First-principles data

- gas-phase reaction InCl2(OEt) → InHCl2 + MeCHO: ωB97M-V//PBE0-D3(BJ) (remark: not checked against measurements) ΔH^‡(298 K), single step 116.4 kJ mol⁻¹, GTS − G_reactants at 298 K and 1 bar, single step 118 kJ mol⁻¹, GTS − G_reactants at 500 K and 1 bar, single step 119 kJ mol⁻¹, GTS − G_reactants at 700 K and 1 bar, single step 118 kJ mol⁻¹
- Cl2 adsorbed on hydroxylated monoclinic ZrO2(-111), with 4.5 bridging OH per nm², coverage 0.75 per nm², reacted: split into Cl (on Zr) and OHCl (with OH from the surface, on Zr), 1 Cl-Cl bond opened: r2SCAN+rVV10 (remark: not checked against measurements; other products may be lower) energy change on reactive adsorption of the gas-phase molecule (negative if exothermic) -0.97 eV
- clean rutile-type SnO2(110), etch step CHF3(g) → CF2 (near the surface, with no covalent bond to it) + F (on 1 Sn) + H (on 1 O) (CHF3 breaking its C-F bond), 1.29 nm² slab model: transition-state theory on HSE06-D3(BJ)//r2SCAN+rVV10 (remark: not checked against measurements; sensitive to the slab's thickness) log base 10 of the number of barrier crossings per second per open site from the gas at 25 °C and 1 Torr 0.7, log base 10 of the number of barrier crossings per second per open site from the gas at 250 °C and 1 Torr 1.2, log base 10 of the number of barrier crossings per second per open site from the gas at 600 °C and 1 Torr 1.7, common logarithm of the rate coefficient in s⁻¹ for crossing the barrier from the adsorbed state at 25 °C 2.5, common logarithm of the rate coefficient in s⁻¹ for crossing the barrier from the adsorbed state at 250 °C 7.0, common logarithm of the rate coefficient in s⁻¹ for crossing the barrier from the adsorbed state at 600 °C 9.4
- gaseous SnEtCl3, name: trichloro(ethyl)tin: ωB97M-V without VV10//ωB97X-D3(BJ) (remark: not checked against measurements) static isotropic electronic polarizability α_iso 15.6 Å³
- a-HfO2 with a surface OH coverage of 6.7 per nm², reaction [C4H9O3P]H* + Hf(NMe2)4 → [C4H9O3P]Hf(NMe2)3* + HNMe2 (Hf(NMe2)4 = tetrakis(dimethylamido)hafnium) at a full inhibitor layer of butylphosphonic acid (bound by BuPO3H2 + OH* → PC4H10O3* + H2O; 3.3 per nm²), less one molecule per cell,, slab cell with a surface area of 1.19 nm²: optB88-vdW//r2SCAN+rVV10 (remark: not checked against measurements; one patch of a glass that a learned potential made) ΔEr for forming the adsorbed products from the non-interacting reactants -2.14 eV, overall reaction energy, separated reactants to separated products -1.15 eV
- MoSi2 in I4/mmm, No. 139, free-standing 0.78 nm thick (001) film, atomic layers: 6, termination: Si on Mo (both surfaces), as-cut outer layer spacing: 1.29 Å, adsorbate: F (ordered, top surface), coverage: 9.7 atoms/nm²: RPBE on rescaled r2SCAN geometries DOS(EF) normalised by the number of atoms in the conductor 0.533 states/(eV atom)
- gas-phase dissociation CuCp2⁻ (rearranged) → CuCp + Cp⁻: ωB97M-V//ωB97X-D3(BJ) (remark: not checked against measurements; the double hybrid and the other functionals disagree) ΔE of dissociation at 0 K 2.27 eV
- clean (110) surface of RuAl, surface Ru atom (bonded to 8 Al and 6 Ru; 2.1 Å below the surface's top heavy atom; one of 8 alike): RPBE ΔSCF on r2SCAN+rVV10 geometries (remark: its lab check passed, but had no case like this) Ru 3d5/2 core-level shift with respect to the substrate line 0.14 eV
- polar orthorhombic Pca2₁ ZrO2 with La on an Zr site paired with a vacant O site at the 180° domain wall on (100), with the tetragonal pattern reversed and the polar layers in register, charge +1, defect at (0, 0, 0) and (0.25, -0.25, -0.25) of the non-polar parent's cell, 3-fold O site, one defect per 51 Å² of wall: r2SCAN+rVV10 (remark: not checked against measurements; uncorrected for its images' field, which can attract the wall) unsigned energy difference of the defect between the two domains 0.138 eV
- the gas-phase ligand exchange MoBr4 + BH3 → MoHBr3 + BH2Br: ωB97X-D3(BJ) length of the newly formed Mo–H bond in the first product 1.65 Å, first-product Mayer bond order for the newly created Mo–H bond 0.97, Mo Hirshfeld charge (first product) 0.47 e, distance between the newly bonded B and Br atoms in the second product 1.89 Å, Mayer bond index for the B-Br bond formed in the second product 1.34, Hirshfeld charge of the boron atom in the second product 0.15 e
- CH2CH adsorbed on the Pt (111) facet: rev-vdW-DF2 (remark: this method missed its lab check) formation energy referenced to gas-phase CH4 and H2 1.37 eV
- gas-phase dissociative ionization e⁻ + WF5(NHtBu) → WF5⁺ + NHtBu + 2 e⁻: PBE0-D3(BJ)//ωB97X-D3(BJ) (remark: not checked against measurements) 0 K thermochemical threshold energy 12.23 eV
- surface-bound Mo(CH3C(CH2)(CH3)N) on molybdenum (321): optB88-vdW//rev-vdW-DF2 (remark: the same calculation in rev-vdW-DF2 missed its lab check) formation energy ΔEf with respect to solid molybdenum and gaseous CH4, NH3 and H2 1.55 eV
- isolated Cu adatom at a close-packed step edge of Al(100): transition-state theory on RPBE with r2SCAN+rVV10's prefactor (remark: the same calculation in r2SCAN+rVV10 missed its lab check on barriers) k_terrace per path for hopping (T = 25 °C) 0.053 s⁻¹, k_terrace per path for hopping (T = 100 °C) 34 s⁻¹, k_terrace per path for hopping (T = 250 °C) 53000 s⁻¹, k_terrace per path for hopping (T = 400 °C) 3.1e+06 s⁻¹
- tungsten on gallium's site with extra hydrogen near the interface of amorphous SiO2 on amorphous InGaZnO4, model 2, within non-crystalline InGaZnO4, 4.0 Å from interface no. 1: HISS (remark: one site in one model; includes a wider rearrangement of the stack; an unsure charge correction; not checked against measurements) ΔE_pass relative to H2 molecules, EF at mid-gap of a-InGaZnO4 (negative = exothermic) -1.20 eV
- clean ruthenium (0001) surface, reaction Ru(EtCp)2 → C14H17Ru* + H* (by C-H scission; Ru(EtCp)2 = bis(ethylcyclopentadienyl)ruthenium) at a full inhibitor layer of bis(dimethylamino)dimethylsilane (bound by SiMe2(NMe2)2 → SiC6H17N2* + ½ H2; 1.9 per nm²), less one molecule per cell,, slab cell with a surface area of 1.57 nm²: rev-vdW-DF2//r2SCAN+rVV10 (remark: not checked against measurements) ΔEr for forming the adsorbed products from the non-interacting reactants -0.75 eV
- an isolated pair of neutral Cs and Pb atoms, lowest electronic state found, classical scattering by the repulsive part of the potential, by centre-of-mass energy: scalar-relativistic LDA (remark: not checked against measurements) σm at 100 eV 6.45 Å², σm at 300 eV 4.12 Å², σm at 1000 eV 2.38 Å², σm at 3000 eV 1.32 Å²
- hexagonal wurtzite Al0.67Sc0.33N(0001) slab between the Ti-terminated (111) surfaces of two TiN electrodes shorted together, 8 cation planes thick, ordered alloy with zigzag chains of the rarer cation, at -2% biaxial strain, rock-salt TiN strained to fit the film, abrupt single-domain model, planes counted from the interface that the polarization points away from: r2SCAN+rVV10 (remark: not checked against measurements; the electrode is strained by up to 7.5%) local density of states at the Fermi energy in cation plane 1 0.076 per eV per cation, local density of states at the Fermi energy in cation plane 2 0.0072 per eV per cation, local density of states at the Fermi energy in cation plane 3 0.00089 per eV per cation, local density of states at the Fermi energy in cation plane 4 9.6e-05 per eV per cation, local density of states at the Fermi energy in cation plane 5 0.00015 per eV per cation, local density of states at the Fermi energy in cation plane 6 0.00065 per eV per cation
- amorphous phase of In-Ga-Zn-O with 4:2:3 cation stoichiometry, O atom (bonded to 3 In and 1 Zn; 3.41 Å from the defect) at an O vacancy holding two H (charge 0; as two H on metals; the missing O was bonded to 4 In; nearest metals In at 2.1 Å, In at 2.2 Å, In at 2.6 Å, In at 2.6 Å and In at 3.3 Å): r2SCAN meta-GGA (remark: not checked against measurements; a learned potential made the glass; with the core hole its sign may differ) O 1s XPS binding energy shift (initial-state approximation) referenced to the mean of all O sites in the defect-free film -0.07 eV, ΔEB(O 1s, initial state) with respect to the same site in the defect-free cell 0.20 eV
- AlCl2 + NH3 dissociation channel of the isolated AlCl2(NH3) molecule: CCSD(T)//ωB97X-D3(BJ) (remark: not checked against measurements) dissociation energy at 0 K 1.18 eV
- AlTi in P4/mmm, No. 123, randomly placed Ti vacancies, concentration 24% on the titanium sublattice, 11.8 per 100 sites overall: DFT (PBEsol) (remark: the lattice partly rebuilt itself on relaxing; a cell changed shape, which a film might not allow; not fully relaxed) density of states at the Fermi level 0.79 states/(eV atom)
- the gas-phase dissociative ionization e⁻ + SnClI → SnCl⁺ + I + 2 e⁻: B2GP-PLYP-D3(BJ)//ωB97X-D3(BJ) (remark: not checked against measurements) 0 K thermochemical threshold energy 9.90 eV
- one H atom captured in an O vacancy in a-InGaZnO_x (In:Ga:Zn = 1:4:1), q = 0, d(H–Zn) = 1.70 Å, d(H–In) = 2.04 Å, d_min(H···O) = 2.66 Å: r2SCAN meta-GGA (remark: a learned potential made the glass) QTAIM charge of H -0.41 e
- beta-Si3N4 in P63/m, interstitial O, charge -1, spin 1/2, about Cs symmetry, nucleus: Si with 1 O at 1.76 Å and 4 N at 1.77 to 1.92 Å, 1.76 Å from the atom with the most spin: HSE06 hybrid DFT (remark: this charge is never the stable one) N↑ − N↓ in the atom's Voronoi cell -0.011 electrons, s-projected spin magnetization within the atom's PAW sphere -0.003 electrons, l = 1 component of the spin population in the atom's PAW sphere -0.007 electrons, d-projected spin magnetization within the atom's PAW sphere -0.001 electrons
- Au at the Σ5 symmetric tilt grain boundary on the (310) plane with [001] tilt axis in fcc Cu, areal solute density 1/0.81 nm⁻²: RPBE (remark: only its sign in r2SCAN was checked against measurements) effect of solute on work of separation, per solute atom, Rice-Wang (positive = cohesion-enhancing, negative = embrittling), ground-state solute site on either fracture surface -0.06 eV
- amorphous SiO2 with 4.1 OH per nm², reaction [C2H3O2]* + Ru(dmpd)2 → dmpd* + [C2H3O2]Ru(dmpd) (Ru(dmpd)2 = bis(2,4-dimethylpentadienyl)ruthenium) at a full inhibitor layer of acetic acid (bound by AcOH + OH* → C2H3O2* + H2O; 3.4 per nm²), less one molecule per cell,, 1.45 nm² cell: r2SCAN+rVV10 (remark: not checked against measurements; a higher saddle may lie on the way; a lower path may exist; from a constrained structure, not a true saddle; one patch of a glass that a learned potential made; the slab has a lower form) apparent barrier (transition state vs. separated reactants) 3.29 eV, ΔE‡ (from the adsorbed state) 4.06 eV
- α-Al2O3 in R-3c, Ge on Al's site next to Si on Al's site, charge -2, atom: Si with 3 O at 1.63 Å and 1 Ge at 2.21 Å, part of the defect: PBEsol ΔSCF on r2SCAN geometries (remark: such values missed their lab check; the frozen core may make Si's shifts 10 to 20% too large) Si 2p core-level shift with respect to Si_Al in the +1 charge state -3.21 eV
- AlN, nitrogen-on-aluminum antisite (N_Al), M_tot = 1 μ_B at q = -3, M_tot = 0 μ_B at q = -4, metastable state at q = -3: DD-r2SCAN (remark: an unsure charge correction; one vibration describes it poorly; such barriers missed their lab check, and real ones can be far lower) classical electron capture barrier at charge -3 from the configuration coordinate diagram 0.05 eV, Marcus activation energy for electron capture by the defect in charge state -3 0.04 eV
- the gas-phase dissociation TiCl2Br2 → TiClBr2 + Cl: PBE0-D3(BJ)//ωB97X-D3(BJ) (remark: not checked against measurements) dissociation energy at 0 K 3.80 eV
- gaseous CdMe, name: methylcadmium: CCSD(T)//ωB97X-D3(BJ) (remark: not checked against measurements) vertical ionization energy 7.10 eV, IE_ad 7.05 eV, VEA 0.88 eV, EA_ad 0.98 eV, first VDE of the corresponding monoanion 1.02 eV
- single MoS2 sheet, one impact of a neutral 35 eV Ar atom, θi = 0° from the normal, aim point 0.1 Å off the center of the widest top-layer gap, impact parameter b = 1.73 Å (top S) and 1.87 Å (top S), T_slab = 0 K, depth = 0 at the topmost host atom, positive downward: r2SCAN molecular dynamics (remark: one trajectory, not a mean) instantaneous projectile kinetic energy (t = 1 fs) 35.02 eV, instantaneous projectile kinetic energy (t = 6 fs) 34.86 eV, instantaneous projectile kinetic energy (t = 11 fs) 33.81 eV, instantaneous projectile kinetic energy (t = 16.2 fs) 29.96 eV, instantaneous projectile kinetic energy (t = 21.9 fs) 21.90 eV, instantaneous projectile kinetic energy (t = 28.8 fs) 14.13 eV
- 4H-CSi in P63mc, No. 186, tungsten substitutional on silicon (W_Si), at a cubic (k) Si lattice site, total spin moment 0 μB in the +2 charge state and 1 μB in the +1 charge state: r2SCAN + one-dimensional multiphonon theory with HSE06 coupling (remark: other routes probably dominate; such values missed their lab check badly, and real capture can be far faster) direct NMP hole capture cross section, 300 K, charge state +1 1.7e-20 cm²